Simulation summary

According to HSE06, O-vacancy defect near the interface of an amorphous ZrO<sub>2</sub> film on amorphous Al<sub>2</sub>O<sub>3</sub> (3.1 Å into the amorphous ZrO2 from interface 2, at a site bonded to 2 Zr) (remark: one site in one model; the glass itself may hold the carrier; not converged with the cell's size; this method missed its lab check; includes rebonding) has a vertical transition level relative to the a-ZrO<sub>2</sub> valence band maximum, q = 0 → +1 of 3.48 eV, a Franck-Condon shift in the final state of the 0 → +1 charge transition of 1.00 eV and an offset ΔQ of the potential energy minima in the configuration coordinate diagram, +1/0 of 4.5 amu^½ Å.